Relaxed structures from a DFT study of MoCl5 adsorbed on Si-terminated tetragonal MoSi2(112) precovered with 6.5 CH3 per nm²

They can include metastable forms and reference structures, such as a clean host or a free molecule. Learned potentials proposed many of the starting structures, and made any amorphous part.

A slab (C8Cl5H24Mo25Si60, net moment 1.7 μB), relaxed in rev-vdW-DF2 with the first 48 atoms held:
122
Lattice="12.8556 0 0 -3.222 9.6417 0 0 0 27.5" pbc="T T F"
Si 3.178 3.18 6
Si 9.606 3.18 6
Si -0.039 6.394 6
Si 6.389 6.394 6
Si 3.172 9.608 6
Si 9.6 9.608 6
Si 5.609 2.397 6.673
Si 12.036 2.397 6.673
Si 2.392 5.611 6.673
Si 8.82 5.611 6.673
Si -0.825 8.825 6.673
Si 5.603 8.825 6.673
Mo 1.581 1.583 7.321
Mo 8.009 1.583 7.321
Mo 4.793 4.797 7.321
Mo 11.22 4.797 7.321
Mo 1.576 8.011 7.321
Mo 8.004 8.011 7.321
Si 3.982 0.769 7.968
Si 10.41 0.769 7.968
Si 0.765 3.983 7.968
Si 7.193 3.983 7.968
Si 3.977 7.197 7.968
Si 10.404 7.197 7.968
Si 3.196 3.199 8.641
Si 9.624 3.199 8.641
Si -0.02 6.413 8.641
Si 6.407 6.413 8.641
Si 3.191 9.627 8.641
Si 9.619 9.627 8.641
Mo 5.597 2.385 9.289
Mo 12.024 2.385 9.289
Mo 2.38 5.599 9.289
Mo 8.808 5.599 9.289
Mo -0.836 8.813 9.289
Mo 5.591 8.813 9.289
Si 1.57 1.571 9.937
Si 7.997 1.571 9.937
Si 4.781 4.785 9.937
Si 11.209 4.785 9.937
Si 1.564 7.999 9.937
Si 7.992 7.999 9.937
Si 4 0.787 10.609
Si 10.428 0.787 10.609
Si 0.784 4.001 10.609
Si 7.212 4.001 10.609
Si 3.995 7.215 10.609
Si 10.423 7.215 10.609
Mo 3.189 9.636 11.248
Mo 9.604 9.62 11.201
Mo 3.2 3.205 11.25
Mo 9.627 3.198 11.267
Mo -0.025 6.406 11.256
Mo 6.425 6.414 11.29
Si 5.62 2.405 11.88
Si 12.03 2.366 11.91
Si 2.402 5.607 11.877
Si 5.613 8.842 11.892
Si -0.861 8.856 11.881
Si 8.815 5.607 12.023
Si -1.564 4.764 12.525
Si 8.004 1.587 12.748
Si 4.751 4.788 12.748
Si 1.561 8.027 12.734
Si 8.084 8.075 12.688
Si 1.552 1.532 12.764
Mo 3.992 0.799 13.11
Mo 0.81 3.996 13.12
Mo -2.344 7.235 13.133
Mo 3.975 7.235 13.101
Mo 10.422 0.816 13.162
Mo 7.18 3.96 13.164
Si 3.15 3.153 13.819
Si 0.005 6.375 13.817
Si 6.247 6.496 13.794
Si 3.131 9.616 13.823
Si 9.592 3.174 13.909
Si -0.433 2.048 14.448
Si 5.579 2.4 14.507
Si 2.408 5.713 14.503
Si -0.765 8.892 14.482
Si 5.458 9.004 14.545
Si 9.364 9.203 14.461
Si 10.457 5.355 14.766
H 7.455 4.435 15.118
C 7.075 5.522 15.194
H 7.967 6.065 15.541
H 6.343 5.464 16.014
C -0.183 2.379 16.309
C 8.918 8.88 16.296
C 5.433 2.404 16.397
C 2.466 5.65 16.404
H 8.64 7.822 16.425
C 5.378 8.753 16.43
C -0.468 8.859 16.366
H 0.015 3.447 16.469
H 0.61 8.699 16.53
C 10.955 5.345 16.594
H 8.079 9.506 16.626
H 0.701 1.819 16.655
H 4.518 1.874 16.7
H 3.486 5.389 16.728
H -0.906 5.796 16.728
H 4.404 8.321 16.703
H 2.503 0.201 16.795
H 6.307 1.904 16.838
H 5.401 3.429 16.799
H 1.763 4.918 16.827
H 2.232 6.648 16.81
H 6.168 8.06 16.759
H 11.801 2.084 16.911
Cl 8.902 2.645 16.95
H -1.036 8.084 16.898
H 8.735 0.067 16.956
H 10.927 4.349 17.047
H 9.771 9.078 16.96
H 10.221 5.977 17.123
Cl 7.667 5.141 18.684
Mo 8.578 3.156 19.329
Cl 7.313 1.289 19.464
Cl 10.812 2.973 19.599
Cl 8.245 3.657 21.555

A slab (C8Cl5H24Mo25Si60, net moment 1.7 μB), relaxed in rev-vdW-DF2 with the first 48 atoms held:
122
Lattice="12.8556 0 0 -3.222 9.6417 0 0 0 27.5" pbc="T T F"
Si 3.178 3.18 6
Si 9.606 3.18 6
Si -0.039 6.394 6
Si 6.389 6.394 6
Si 3.172 9.608 6
Si 9.6 9.608 6
Si 5.609 2.397 6.673
Si 12.036 2.397 6.673
Si 2.392 5.611 6.673
Si 8.82 5.611 6.673
Si -0.825 8.825 6.673
Si 5.603 8.825 6.673
Mo 1.581 1.583 7.321
Mo 8.009 1.583 7.321
Mo 4.793 4.797 7.321
Mo 11.22 4.797 7.321
Mo 1.576 8.011 7.321
Mo 8.004 8.011 7.321
Si 3.982 0.769 7.968
Si 10.41 0.769 7.968
Si 0.765 3.983 7.968
Si 7.193 3.983 7.968
Si 3.977 7.197 7.968
Si 10.404 7.197 7.968
Si 3.196 3.199 8.641
Si 9.624 3.199 8.641
Si -0.02 6.413 8.641
Si 6.407 6.413 8.641
Si 3.191 9.627 8.641
Si 9.619 9.627 8.641
Mo 5.597 2.385 9.289
Mo 12.024 2.385 9.289
Mo 2.38 5.599 9.289
Mo 8.808 5.599 9.289
Mo -0.836 8.813 9.289
Mo 5.591 8.813 9.289
Si 1.57 1.571 9.937
Si 7.997 1.571 9.937
Si 4.781 4.785 9.937
Si 11.209 4.785 9.937
Si 1.564 7.999 9.937
Si 7.992 7.999 9.937
Si 4 0.787 10.609
Si 10.428 0.787 10.609
Si 0.784 4.001 10.609
Si 7.212 4.001 10.609
Si 3.995 7.215 10.609
Si 10.423 7.215 10.609
Mo 3.192 9.635 11.246
Mo 3.195 3.201 11.272
Mo 9.625 3.191 11.295
Mo -0.031 6.406 11.257
Mo 6.42 6.409 11.29
Mo 9.614 9.631 11.26
Si 5.626 2.405 11.877
Si 2.386 5.623 11.875
Si -0.813 8.836 11.878
Si 5.614 8.838 11.874
Si 12.018 2.37 12.005
Si 8.816 5.627 11.999
Si 1.642 1.556 12.538
Si -1.569 4.762 12.591
Si 7.986 1.585 12.718
Si 4.76 4.805 12.727
Si 1.554 8.01 12.728
Si 8.041 8.023 12.706
Mo 4.016 0.798 13.113
Mo 0.847 4.003 13.143
Mo 3.967 7.235 13.088
Mo -2.349 7.274 13.127
Mo 10.404 0.717 13.172
Mo 7.173 3.97 13.161
Si 3.21 3.151 13.849
Si 0.021 6.332 13.837
Si 6.248 6.524 13.807
Si 3.132 9.585 13.809
Si 9.529 3.345 13.884
Si 9.614 9.58 13.892
Si 5.671 2.339 14.498
Si 2.581 5.597 14.505
Si -0.509 8.684 14.498
Si 5.422 8.914 14.507
Si 0.677 2.127 14.751
Si 10.288 5.51 14.772
H 10.582 1.099 15.2
H 7.396 4.503 15.159
C 10.193 2.165 15.269
C 6.99 5.569 15.262
H 7.824 6.153 15.689
H 11.027 2.693 15.754
H 9.366 2.078 15.991
H 6.189 5.487 16.015
C 5.666 2.326 16.403
C 2.594 5.58 16.408
C -0.238 8.608 16.374
C 5.33 8.876 16.402
H 0.849 8.52 16.543
C 1.051 2.038 16.609
C 10.662 5.209 16.61
H -1.183 4.792 16.748
H 4.468 8.262 16.703
Cl 8.944 8.467 16.745
H 8.441 0.236 16.843
H 4.988 1.55 16.787
H 6.68 2.128 16.786
H 2.12 2.214 16.8
H 5.342 3.301 16.798
H 1.953 4.796 16.833
H 3.625 5.437 16.773
H 2.246 6.559 16.776
H -0.754 7.762 16.846
H 6.251 8.433 16.807
H -0.581 9.529 16.864
H 0.744 1.075 17.038
H 0.483 2.839 17.11
H 9.934 4.516 17.06
H 10.594 6.171 17.137
Cl 10.855 1.061 18.749
Cl 7.269 6.73 18.92
Mo 8.49 8.635 19.159
Cl -2.147 8.446 19.527
Cl 7.992 8.776 21.406

A slab (C8Cl5H24Mo25Si60, net moment 0.6 μB), relaxed in rev-vdW-DF2 with the first 48 atoms held:
122
Lattice="12.8556 0 0 -3.222 9.6417 0 0 0 27.5" pbc="T T F"
Si 3.178 3.18 6
Si 9.606 3.18 6
Si -0.039 6.394 6
Si 6.389 6.394 6
Si 3.172 9.608 6
Si 9.6 9.608 6
Si 5.609 2.397 6.673
Si 12.036 2.397 6.673
Si 2.392 5.611 6.673
Si 8.82 5.611 6.673
Si -0.825 8.825 6.673
Si 5.603 8.825 6.673
Mo 1.581 1.583 7.321
Mo 8.009 1.583 7.321
Mo 4.793 4.797 7.321
Mo 11.22 4.797 7.321
Mo 1.576 8.011 7.321
Mo 8.004 8.011 7.321
Si 3.982 0.769 7.968
Si 10.41 0.769 7.968
Si 0.765 3.983 7.968
Si 7.193 3.983 7.968
Si 3.977 7.197 7.968
Si 10.404 7.197 7.968
Si 3.196 3.199 8.641
Si 9.624 3.199 8.641
Si -0.02 6.413 8.641
Si 6.407 6.413 8.641
Si 3.191 9.627 8.641
Si 9.619 9.627 8.641
Mo 5.597 2.385 9.289
Mo 12.024 2.385 9.289
Mo 2.38 5.599 9.289
Mo 8.808 5.599 9.289
Mo -0.836 8.813 9.289
Mo 5.591 8.813 9.289
Si 1.57 1.571 9.937
Si 7.997 1.571 9.937
Si 4.781 4.785 9.937
Si 11.209 4.785 9.937
Si 1.564 7.999 9.937
Si 7.992 7.999 9.937
Si 4 0.787 10.609
Si 10.428 0.787 10.609
Si 0.784 4.001 10.609
Si 7.212 4.001 10.609
Si 3.995 7.215 10.609
Si 10.423 7.215 10.609
Mo 3.181 3.174 11.247
Mo 6.407 6.4 11.187
Mo 9.636 3.209 11.299
Mo -0.031 6.413 11.261
Mo 3.184 9.638 11.304
Mo 9.617 9.612 11.29
Si 5.563 2.4 11.9
Si 2.39 5.612 11.922
Si 8.787 5.624 11.886
Si 5.634 8.788 11.896
Si -0.899 8.879 11.875
Si 12.034 2.397 11.998
Si 7.986 1.544 12.648
Si 1.656 1.58 12.602
Si -1.593 4.838 12.614
Si 1.811 7.977 12.566
Si 4.811 4.829 12.669
Si 7.965 7.984 12.661
Mo 10.4 0.756 13.126
Mo 7.184 4.029 13.097
Mo 4.094 7.199 13.136
Mo 4.039 0.811 13.249
Mo 0.838 4.015 13.153
Mo 10.39 7.149 13.216
Si 9.383 3.187 13.778
Si -0.084 7.713 13.766
Si 12.714 0.08 13.875
Si 3.236 3.169 13.886
Si 3.265 9.429 14.061
Si 5.948 2.387 14.402
Si 2.684 5.493 14.52
Si 8.585 5.698 14.474
Si 6.139 6.073 14.515
Si 5.957 8.555 14.484
Si 0.5 2.222 14.741
Si -0.438 5.575 14.674
H 10.614 1.279 15.127
C 10.214 2.344 15.235
H -2.507 7.5 15.251
C 9.807 8.492 15.332
Cl -0.031 9.556 15.492
H 11.069 2.934 15.596
H 8.838 8.239 15.78
H 9.441 2.271 16.018
Mo 5.34 0.83 16.149
H -2.422 9.028 16.054
C 8.838 5.31 16.328
C 6.157 8.947 16.343
Cl 3.942 2.849 16.379
C 2.37 5.394 16.393
C 5.776 5.769 16.363
H 9.781 4.772 16.464
C -0.809 5.694 16.537
H 8.795 0.21 16.571
C 0.537 2.001 16.628
H 1.764 4.511 16.624
H 8.032 4.635 16.646
H 5.67 4.7 16.588
H 4.856 6.295 16.638
H 7.215 9.162 16.558
H -1.681 6.324 16.743
H 1.856 6.302 16.717
Cl 3.063 8.381 16.674
H -0.27 1.326 16.955
H 1.502 1.58 16.95
H -0.972 4.713 17.007
H 3.3 5.334 16.966
H 0.049 6.158 17.038
H 6.58 6.17 16.989
H 8.851 6.193 16.985
H 5.808 8.157 17.012
H 0.414 2.966 17.14
Cl 7.143 2.048 17.166
Cl 4.471 0.595 18.396

A slab (C8Cl5H24Mo25Si60, net moment 1.7 μB), relaxed in rev-vdW-DF2 with the first 48 atoms held:
122
Lattice="12.8556 0 0 -3.222 9.6417 0 0 0 27.5" pbc="T T F"
Si 3.178 3.18 6
Si 9.606 3.18 6
Si -0.039 6.394 6
Si 6.389 6.394 6
Si 3.172 9.608 6
Si 9.6 9.608 6
Si 5.609 2.397 6.673
Si 12.036 2.397 6.673
Si 2.392 5.611 6.673
Si 8.82 5.611 6.673
Si -0.825 8.825 6.673
Si 5.603 8.825 6.673
Mo 1.581 1.583 7.321
Mo 8.009 1.583 7.321
Mo 4.793 4.797 7.321
Mo 11.22 4.797 7.321
Mo 1.576 8.011 7.321
Mo 8.004 8.011 7.321
Si 3.982 0.769 7.968
Si 10.41 0.769 7.968
Si 0.765 3.983 7.968
Si 7.193 3.983 7.968
Si 3.977 7.197 7.968
Si 10.404 7.197 7.968
Si 3.196 3.199 8.641
Si 9.624 3.199 8.641
Si -0.02 6.413 8.641
Si 6.407 6.413 8.641
Si 3.191 9.627 8.641
Si 9.619 9.627 8.641
Mo 5.597 2.385 9.289
Mo 12.024 2.385 9.289
Mo 2.38 5.599 9.289
Mo 8.808 5.599 9.289
Mo -0.836 8.813 9.289
Mo 5.591 8.813 9.289
Si 1.57 1.571 9.937
Si 7.997 1.571 9.937
Si 4.781 4.785 9.937
Si 11.209 4.785 9.937
Si 1.564 7.999 9.937
Si 7.992 7.999 9.937
Si 4 0.787 10.609
Si 10.428 0.787 10.609
Si 0.784 4.001 10.609
Si 7.212 4.001 10.609
Si 3.995 7.215 10.609
Si 10.423 7.215 10.609
Mo 9.607 9.622 11.209
Mo 3.196 3.203 11.259
Mo 9.628 3.197 11.281
Mo -0.03 6.401 11.265
Mo 6.427 6.418 11.302
Mo 3.192 9.63 11.254
Si 5.625 2.398 11.884
Si 12.044 2.35 11.904
Si 2.398 5.61 11.879
Si 5.601 8.845 11.894
Si -0.879 8.86 11.909
Si 8.811 5.589 12.013
Si -1.58 4.779 12.506
Si 1.593 1.58 12.633
Si 8.051 8.04 12.58
Si 1.565 8.022 12.712
Si 8.01 1.576 12.763
Si 4.743 4.772 12.754
Mo 4.003 0.794 13.107
Mo 0.788 3.992 13.13
Mo 3.97 7.23 13.109
Mo 10.454 0.807 13.172
Mo 7.181 3.95 13.172
Mo -2.361 7.243 13.158
Si 3.13 3.128 13.84
Si 0.028 6.36 13.831
Si 6.224 6.476 13.808
Si 3.133 9.6 13.835
Si 9.584 3.211 13.917
Si -0.686 2.269 14.462
Si 5.565 2.4 14.515
Si 2.506 5.613 14.517
Si -0.546 8.728 14.497
Si 9.104 8.992 14.489
Si 5.449 9.041 14.572
Si 10.501 5.366 14.793
H 7.429 4.418 15.133
C 7.075 5.514 15.2
H 7.981 6.046 15.524
H 6.357 5.473 16.035
C -0.248 2.292 16.311
C 5.437 2.398 16.406
C 2.512 5.582 16.419
C -0.38 8.791 16.393
C 8.842 8.77 16.366
H 0.614 1.623 16.471
C 5.343 8.782 16.453
H 0.07 3.305 16.593
C 11.024 5.319 16.614
H 8.559 7.727 16.576
H 0.693 8.72 16.641
H 4.519 1.877 16.716
H -0.821 5.733 16.742
H 4.343 8.406 16.716
H 2.495 0.131 16.757
H 6.31 1.887 16.837
H 5.423 3.421 16.814
H 1.838 4.818 16.834
H 3.535 5.381 16.777
H 2.214 6.571 16.803
H 6.086 8.039 16.782
H 8.066 9.434 16.767
Cl 8.899 2.67 16.945
H -0.928 8.001 16.924
H 9.779 8.963 16.907
H 8.751 0.081 16.99
H 11.778 1.976 16.959
H 10.965 4.32 17.054
H 10.317 5.968 17.16
Cl 7.712 5.195 18.68
Mo 8.585 3.192 19.332
Cl 7.29 1.346 19.469
Cl 10.816 2.961 19.602
Cl 8.262 3.705 21.556

A slab (C8Cl5H24Mo25Si60, net moment 1 μB), relaxed in rev-vdW-DF2 with the first 48 atoms held:
122
Lattice="12.8556 0 0 -3.222 9.6417 0 0 0 27.5" pbc="T T F"
Si 3.178 3.18 6
Si 9.606 3.18 6
Si -0.039 6.394 6
Si 6.389 6.394 6
Si 3.172 9.608 6
Si 9.6 9.608 6
Si 5.609 2.397 6.673
Si 12.036 2.397 6.673
Si 2.392 5.611 6.673
Si 8.82 5.611 6.673
Si -0.825 8.825 6.673
Si 5.603 8.825 6.673
Mo 1.581 1.583 7.321
Mo 8.009 1.583 7.321
Mo 4.793 4.797 7.321
Mo 11.22 4.797 7.321
Mo 1.576 8.011 7.321
Mo 8.004 8.011 7.321
Si 3.982 0.769 7.968
Si 10.41 0.769 7.968
Si 0.765 3.983 7.968
Si 7.193 3.983 7.968
Si 3.977 7.197 7.968
Si 10.404 7.197 7.968
Si 3.196 3.199 8.641
Si 9.624 3.199 8.641
Si -0.02 6.413 8.641
Si 6.407 6.413 8.641
Si 3.191 9.627 8.641
Si 9.619 9.627 8.641
Mo 5.597 2.385 9.289
Mo 12.024 2.385 9.289
Mo 2.38 5.599 9.289
Mo 8.808 5.599 9.289
Mo -0.836 8.813 9.289
Mo 5.591 8.813 9.289
Si 1.57 1.571 9.937
Si 7.997 1.571 9.937
Si 4.781 4.785 9.937
Si 11.209 4.785 9.937
Si 1.564 7.999 9.937
Si 7.992 7.999 9.937
Si 4 0.787 10.609
Si 10.428 0.787 10.609
Si 0.784 4.001 10.609
Si 7.212 4.001 10.609
Si 3.995 7.215 10.609
Si 10.423 7.215 10.609
Mo 9.606 3.205 11.232
Mo -0.023 6.39 11.242
Mo 3.176 9.6 11.222
Mo 3.183 3.205 11.252
Mo 6.412 6.41 11.305
Mo -3.216 9.622 11.319
Si 5.561 2.364 11.868
Si 12.046 2.381 11.872
Si 2.315 5.718 11.853
Si -0.82 8.828 11.901
Si 5.566 8.79 11.918
Si 8.841 5.611 12.006
Si 4.998 4.758 12.506
Si 1.607 1.599 12.595
Si 8.004 1.551 12.611
Si 11.218 4.783 12.664
Si 8.015 8.02 12.704
Si 1.636 8.058 12.819
Mo 10.411 0.811 13.073
Mo 4 0.804 13.16
Mo 0.765 3.928 13.192
Mo 7.238 3.958 13.169
Mo -2.341 7.254 13.158
Mo 4.038 7.248 13.272
Si 9.586 3.125 13.74
Si 3.135 4.579 13.727
Si 0.003 6.457 13.763
Si 6.401 6.401 13.926
Si 9.38 9.464 14.056
Si 5.925 2.131 14.303
Si 11.777 2.612 14.491
Si -0.509 8.695 14.51
Si 5.403 9.283 14.477
Si 2.895 9.37 14.524
Si 2.744 2.427 14.622
H 9.776 7.137 14.994
Si 8.552 4.923 15.069
H 0.809 4.359 15.275
C 0.616 5.471 15.292
H 10.908 5.68 15.397
C 9.918 6.12 15.493
H 1.542 5.938 15.654
Cl 4.17 6.304 15.757
C 9.529 9.619 15.965
H -0.158 5.561 16.068
Mo 6.388 5.206 16.2
H 0.739 0.602 16.282
C 5.649 9.613 16.332
H 11.829 0.408 16.366
Cl 5.561 2.774 16.359
C 11.578 2.856 16.384
C -0.514 8.377 16.402
H 9.646 8.628 16.415
C 2.532 9.171 16.392
H 9.948 0 16.529
H 8.445 0.968 16.54
C 2.452 2.552 16.499
H 9.762 6.439 16.537
H 4.809 0.028 16.625
H 11.358 3.908 16.61
H 10.718 2.264 16.729
H -1.378 7.767 16.687
H 0.391 7.833 16.695
H 2.478 8.118 16.701
H 1.389 2.511 16.759
H 2.847 3.52 16.849
H 6.531 0.01 16.995
H 2.985 1.766 17.049
H -0.406 2.562 16.979
H 5.204 8.863 16.996
H -0.55 9.305 16.988
Cl 8.417 3.95 17.079
Cl 7.375 7.12 17.168
Cl 5.384 4.992 18.37

A slab (C8Cl5H24Mo25Si60, net moment 1.6 μB), relaxed in rev-vdW-DF2 with the first 48 atoms held:
122
Lattice="12.8556 0 0 -3.222 9.6417 0 0 0 27.5" pbc="T T F"
Si 3.178 3.18 6
Si 9.606 3.18 6
Si -0.039 6.394 6
Si 6.389 6.394 6
Si 3.172 9.608 6
Si 9.6 9.608 6
Si 5.609 2.397 6.673
Si 12.036 2.397 6.673
Si 2.392 5.611 6.673
Si 8.82 5.611 6.673
Si -0.825 8.825 6.673
Si 5.603 8.825 6.673
Mo 1.581 1.583 7.321
Mo 8.009 1.583 7.321
Mo 4.793 4.797 7.321
Mo 11.22 4.797 7.321
Mo 1.576 8.011 7.321
Mo 8.004 8.011 7.321
Si 3.982 0.769 7.968
Si 10.41 0.769 7.968
Si 0.765 3.983 7.968
Si 7.193 3.983 7.968
Si 3.977 7.197 7.968
Si 10.404 7.197 7.968
Si 3.196 3.199 8.641
Si 9.624 3.199 8.641
Si -0.02 6.413 8.641
Si 6.407 6.413 8.641
Si 3.191 9.627 8.641
Si 9.619 9.627 8.641
Mo 5.597 2.385 9.289
Mo 12.024 2.385 9.289
Mo 2.38 5.599 9.289
Mo 8.808 5.599 9.289
Mo -0.836 8.813 9.289
Mo 5.591 8.813 9.289
Si 1.57 1.571 9.937
Si 7.997 1.571 9.937
Si 4.781 4.785 9.937
Si 11.209 4.785 9.937
Si 1.564 7.999 9.937
Si 7.992 7.999 9.937
Si 4 0.787 10.609
Si 10.428 0.787 10.609
Si 0.784 4.001 10.609
Si 7.212 4.001 10.609
Si 3.995 7.215 10.609
Si 10.423 7.215 10.609
Mo 3.189 9.636 11.248
Mo 9.604 9.62 11.201
Mo 3.2 3.205 11.252
Mo 9.628 3.198 11.266
Mo -0.025 6.407 11.258
Mo 6.426 6.415 11.29
Si 5.62 2.404 11.881
Si 12.033 2.362 11.912
Si 2.4 5.607 11.878
Si 5.613 8.842 11.893
Si -0.86 8.857 11.882
Si 8.812 5.609 12.023
Si -1.561 4.766 12.522
Si 8.002 1.585 12.747
Si 4.75 4.788 12.745
Si 1.558 8.025 12.737
Si 8.086 8.076 12.683
Si 1.553 1.532 12.764
Mo 3.993 0.799 13.111
Mo 0.809 3.994 13.122
Mo -2.345 7.236 13.133
Mo 3.974 7.234 13.1
Mo 10.421 0.814 13.165
Mo 7.179 3.959 13.163
Si 3.153 3.154 13.82
Si 0.003 6.371 13.823
Si 6.241 6.494 13.792
Si 3.13 9.613 13.821
Si 9.601 3.184 13.877
Si -0.42 2.034 14.456
Si 5.581 2.395 14.517
Si 2.411 5.711 14.506
Si -0.772 8.898 14.483
Si 5.458 9.001 14.549
Si 9.352 9.187 14.476
Si 10.449 5.359 14.759
H 7.456 4.444 15.109
C 7.076 5.531 15.189
H 7.969 6.076 15.531
H 6.355 5.469 16.02
C -0.155 2.353 16.321
C 8.912 8.861 16.309
C 5.437 2.375 16.415
C 2.473 5.647 16.405
H 8.663 7.798 16.448
C 5.382 8.731 16.432
C -0.473 8.871 16.366
H 0.023 3.423 16.488
H 0.6 8.68 16.529
H 0.753 1.814 16.637
C 10.899 5.325 16.597
H 8.058 9.464 16.642
H 4.415 2.087 16.702
H 3.489 5.37 16.729
H 6.103 7.955 16.736
H 4.374 8.387 16.712
H 2.53 0.224 16.787
H 6.136 1.633 16.831
H 1.759 4.926 16.829
H -1.057 5.931 16.781
H 2.255 6.648 16.812
H 11.86 2.017 16.946
Cl 8.841 2.641 16.877
H 5.679 3.348 16.87
H -1.063 8.12 16.909
H 8.845 0.003 16.992
H 11.046 4.32 17
H 9.758 9.086 16.973
H 10.058 5.786 17.145
Cl 7.524 5.039 18.626
Mo 8.745 3.058 19.132
Cl 10.012 1.108 19.448
Cl 10.322 4.295 20.156
Cl 7.013 2.241 20.3

A slab (C8H24Mo24Si60), relaxed in rev-vdW-DF2 with the first 48 atoms held:
116
Lattice="12.8556 0 0 -3.222 9.6417 0 0 0 27.5" pbc="T T F"
Si 3.178 3.18 6
Si 9.606 3.18 6
Si -0.039 6.394 6
Si 6.389 6.394 6
Si 3.172 9.608 6
Si 9.6 9.608 6
Si 5.609 2.397 6.673
Si 12.036 2.397 6.673
Si 2.392 5.611 6.673
Si 8.82 5.611 6.673
Si -0.825 8.825 6.673
Si 5.603 8.825 6.673
Mo 1.581 1.583 7.321
Mo 8.009 1.583 7.321
Mo 4.793 4.797 7.321
Mo 11.22 4.797 7.321
Mo 1.576 8.011 7.321
Mo 8.004 8.011 7.321
Si 3.982 0.769 7.968
Si 10.41 0.769 7.968
Si 0.765 3.983 7.968
Si 7.193 3.983 7.968
Si 3.977 7.197 7.968
Si 10.404 7.197 7.968
Si 3.196 3.199 8.641
Si 9.624 3.199 8.641
Si -0.02 6.413 8.641
Si 6.407 6.413 8.641
Si 3.191 9.627 8.641
Si 9.619 9.627 8.641
Mo 5.597 2.385 9.289
Mo 12.024 2.385 9.289
Mo 2.38 5.599 9.289
Mo 8.808 5.599 9.289
Mo -0.836 8.813 9.289
Mo 5.591 8.813 9.289
Si 1.57 1.571 9.937
Si 7.997 1.571 9.937
Si 4.781 4.785 9.937
Si 11.209 4.785 9.937
Si 1.564 7.999 9.937
Si 7.992 7.999 9.937
Si 4 0.787 10.609
Si 10.428 0.787 10.609
Si 0.784 4.001 10.609
Si 7.212 4.001 10.609
Si 3.995 7.215 10.609
Si 10.423 7.215 10.609
Mo 3.196 3.2 11.276
Mo 9.626 3.194 11.295
Mo -0.031 6.407 11.264
Mo 6.419 6.407 11.285
Mo 3.195 9.632 11.255
Mo 9.615 9.629 11.266
Si 5.624 2.403 11.874
Si 2.387 5.624 11.874
Si -0.812 8.834 11.88
Si 5.614 8.836 11.868
Si 12.02 2.373 11.995
Si 8.815 5.621 11.996
Si 1.648 1.551 12.544
Si -1.564 4.765 12.578
Si 7.99 1.583 12.703
Si 4.758 4.797 12.726
Si 1.567 8.014 12.717
Si 8.032 8.014 12.698
Mo 4.024 0.794 13.119
Mo 0.843 4.005 13.143
Mo 3.973 7.228 13.095
Mo -2.356 7.276 13.138
Mo 10.406 0.718 13.162
Mo 7.17 3.966 13.157
Si 0.028 6.333 13.842
Si 6.257 6.508 13.794
Si 3.158 9.571 13.829
Si 3.208 3.138 13.859
Si 9.52 3.351 13.877
Si 9.61 9.581 13.86
Si 5.702 2.308 14.486
Si 2.624 5.548 14.497
Si -0.473 8.665 14.492
Si 5.481 8.876 14.489
Si 0.601 2.127 14.714
Si 10.293 5.496 14.748
H 10.546 1.111 15.188
H 7.37 4.476 15.165
C 10.147 2.17 15.281
C 6.99 5.55 15.262
H 7.849 6.113 15.662
H 10.963 2.703 15.789
H 9.294 2.067 15.97
H 6.189 5.492 16.016
C 5.683 2.313 16.398
C 2.615 5.542 16.407
C -0.282 8.609 16.392
C 5.521 8.822 16.404
C 0.879 1.997 16.6
C 10.666 5.221 16.604
H 0.797 8.529 16.611
H 8.423 0.135 16.848
H 5.026 1.518 16.781
H 1.949 2.097 16.839
H 6.7 2.153 16.793
H 5.319 3.281 16.778
H 1.982 4.744 16.824
H -1.15 4.891 16.756
H 3.643 5.414 16.783
H 2.244 6.515 16.767
H -0.803 7.756 16.848
H 4.842 8.034 16.763
H 6.542 8.605 16.76
H -0.647 9.537 16.853
H 0.505 1.049 17.014
H 9.992 4.473 17.047
H 0.35 2.831 17.088
H 10.527 6.175 17.134
